Simulation summary

| Crystal | Space group | System | measured | Theory | Result |
|---|---|---|---|---|---|
| PdIn7As8S32 | C2 | - | - | r2SCAN+rVV10 | density 3.50 g/cm³; energy above competing phases 116 meV/atom; cohesive energy 3.30 eV/atom |
| GaAlAsP | R3m | - | - | DFT (r2SCAN) | density 3.89 g/cm³; energy above competing phases 15 meV/atom; cohesive energy 3.76 eV/atom |
| O3-NaVO<sub>2</sub> | - | - | - | DFT (r2SCAN) | density 4.26 g/cm³; energy above competing phases -45 meV/atom |
| RhI3 | C2/m | - | density = 6.4 g/cm³ | r2SCAN+D4 | density 6.06 g/cm³; energy above competing phases -231 meV/atom |
| VNi<sub>6</sub>Al | P6<sub>3</sub>/mmc | - | - | DFT (r2SCAN) | density 8.23 g/cm³; energy above competing phases 12 meV/atom; cohesive energy 4.86 eV/atom; states at Fermi level 0.23 per eV per atom |
| LiSCN | Pnma | - | - | DFT (r2SCAN) | density 1.79 g/cm³; energy above competing phases 122 meV/atom; cohesive energy 4.68 eV/atom |
| ordered Hg<sub>0.2</sub>Cd<sub>0.8</sub>S | I-4 | - | Hg0.2Cd0.8S (phase not stated): density = 5.492 g/cm³ (orthorhombic, X-ray density from lattice parameters) | r2SCAN+rVV10 | density 5.35 g/cm³; energy above competing phases 12 meV/atom; cohesive energy 2.81 eV/atom |
| Fe<sub>4</sub>AlGe | P3m1 | spin polarization neglected | - | DFT (r2SCAN) | density 8.15 g/cm³; cohesive energy 4.03 eV/atom; states at Fermi level 1.49 per eV per atom |
| Th<sub>5</sub>C<sub>4</sub>F | C2/m | - | - | DFT (r2SCAN) | density 10.65 g/cm³; energy above competing phases 7 meV/atom; cohesive energy 7.03 eV/atom; states at Fermi level 0.33 per eV per atom |
| MgNi<sub>8</sub>Co<sub>3</sub>(PO<sub>4</sub>)<sub>8</sub> | P1 | - | - | r2SCAN+U | density 4.21 g/cm³; energy above competing phases 3 meV/atom |
| Ti<sub>4</sub>GaN<sub>2</sub> | P6<sub>3</sub>/mmc | - | - | DFT (r2SCAN) | density 5.40 g/cm³; energy above competing phases 60 meV/atom; cohesive energy 5.80 eV/atom; states at Fermi level 0.38 per eV per atom |
| Fe<sub>11</sub>Ir<sub>5</sub> | P4/mmm | - | - | DFT (r2SCAN) | density 12.60 g/cm³; energy above competing phases 2 meV/atom; cohesive energy 5.60 eV/atom; states at Fermi level 0.40 per eV per atom |
| MgCu<sub>7</sub>Al<sub>5</sub> | Imm2 | - | - | DFT (r2SCAN) | density 5.67 g/cm³; energy above competing phases 41 meV/atom; cohesive energy 3.81 eV/atom; states at Fermi level 0.21 per eV per atom |
| ZnAl2GeN4 | Pmn21 | - | - | r2SCAN+rVV10 | density 4.76 g/cm³; energy above competing phases -3 meV/atom; cohesive energy 5.09 eV/atom |
| Ba<sub>3</sub>Si<sub>2</sub>As<sub>4</sub> | C2/c | - | - | DFT (r2SCAN) | density 4.61 g/cm³; energy above competing phases -13 meV/atom; cohesive energy 3.99 eV/atom |
| Cs<sub>8</sub>Mg<sub>3</sub>Sn(SeO<sub>4</sub>)<sub>8</sub>·24H<sub>2</sub>O | P-1 | - | - | DFT (r2SCAN) | density 3.00 g/cm³; energy above competing phases 24 meV/atom; cohesive energy 3.71 eV/atom |